DFT results

1. ordered Sc<sub>0.75</sub>In<sub>0.25</sub>N (space group R-3m): PBEsol enthalpy of formation -1.5 eV/atom
2. HfS<sub>2</sub>Se<sub>2</sub>Sn, two-dimensional (2D) nanosheet: r²SCAN enthalpy of formation -1.0 eV/atom
3. Be<sub>2</sub>CoNi (space group Fm-3m): PBEsol enthalpy of formation -0.4 eV/atom
4. GaGe<sub>2</sub>SbTe<sub>5</sub> (space group P3m1): vdW-DF2 (remark: doubtful: it includes the strain energy of another functional's geometry) enthalpy of formation 0.0 eV/atom